Computed values

With LAK on r2SCAN geometries, we obtain for an O atom (neighbours Ga at 1.75 Å (which has 3 O), Zn at 1.89 Å (4 O), Zn at 1.91 Å (4 O); 3.47 Å from the defect) at an O vacancy (charge +2; the missing O was bonded to 2 Ga and 1 Zn; nearest metals Zn at 2.0 Å, Ga at 2.2 Å, Ga at 2.9 Å, Zn at 3.3 Å and Ga at 3.5 Å) in amorphous Ga-Zn mixed oxide with a molar Ga-to-Zn ratio of 1:1 (remark: such values missed their lab check; a learned potential made the glass; the sign means little, as η is near 1) an oxygen-17 quadrupolar coupling C_Q of -4.92 MHz and a quadrupole asymmetry parameter η of 0.92.

Calculations on the reaction O-Y(MeCp)2* + H2O → O-Y(MeCp)(OH)* + MeCpH (co-reactant's ligand exchange; following O-H* + Y(MeCp)3 → O-Y(MeCp)2* + MeCpH; the grafted Y is bonded to one O and one OH of the surface) on bixbyite Y2O3(111) ALD starting surface with 3.1 bridging hydroxyls (OH) per nm² (1.94 nm² simulation cell) with HSE06-D3(BJ)//r2SCAN+rVV10 (remark: r2SCAN+rVV10 missed its lab check on barriers; the barrier may be largely the molecule's release from another site; the path ends above the lowest product, and the step's own rise may be far lower) yield an overall reaction barrier, maximum energy rise from any state to a subsequent state, including product desorption of 1.46 eV.